Simulation summary

PBEsol+SOC gives TiFeH (Pmma, no. 51) an average DOS within approximately ±0.4 eV of the Fermi level of 0.633 states/eV per atom.

r2SCAN+SOC gives Hf₂Ti₆C₅ (Cm, no. 8) an average DOS within approximately ±0.4 eV of the Fermi level of 0.460 states/eV per atom.

DFT (r2SCAN) predicts that a substitutional Ag impurity at the In site in MgAuIn (F4̄3m, no. 216) (1/16 substitution) has an average DOS within approximately ±0.4 eV of the Fermi level of 0.405 states/eV per atom.

DFT (r2SCAN) predicts that a neutral In self-interstitial in La₅InTe₄ (I4/m, no. 87) (supercell of 30 atoms) has an average DOS within approximately ±0.4 eV of the Fermi level of 0.523 states/eV per atom.

DFT (PBEsol) predicts that a substitutional Bi impurity at the As site in BaRh₂GaAs (I4mm, no. 107) (1/5 substitution) has an average DOS within approximately ±0.4 eV of the Fermi level of 0.388 states/eV per atom.

DFT (r2SCAN) predicts that TaPd6Zn (P4/mmm) has an average DOS within approximately ±0.4 eV of the Fermi level of 0.450 states/eV per atom.

vdW-DF2 gives a neutral Te-on-Co antisite in Sc₅Co₂Te (Fmmm, no. 69) (supercell of 32 atoms) an average DOS within approximately ±0.4 eV of the Fermi level of 1.034 states/eV per atom.

DFT (PBEsol) predicts that a substitutional Pb impurity at the Bi site in Pd₃AuBi₂Sb₆ (R3̄, no. 148) (1/8 substitution) has an average DOS within approximately ±0.4 eV of the Fermi level of 0.415 states/eV per atom.

SCAN+rVV10 predicts that MoReS₃Te (Pm, no. 6) has an average DOS within approximately ±0.4 eV of the Fermi level of 0.558 states/eV per atom.

DFT (PBEsol) predicts that ordered Sn₀.₅Ge₀.₅Si₂C₂ (Cm, no. 8) has an average DOS within approximately ±0.4 eV of the Fermi level of 0.092 states/eV per atom and an energy of mixing ΔE_mix (reference states: SnGeSi₈ and SnGeC₈, both in space group Cm) of -301.6 meV/atom.

hybrid DFT (HSE06) predicts that Ge substituting for Ga (5-fold site) in Ca2CuGa3Al4 (C222) (1 in 9) has an average DOS within approximately ±0.4 eV of the Fermi level of 0.228 states/eV per atom.

optB88-vdW predicts that Hf₅Si₃ (P6₃/mcm, no. 193) has an average DOS within approximately ±0.4 eV of the Fermi level of 0.480 states/eV per atom.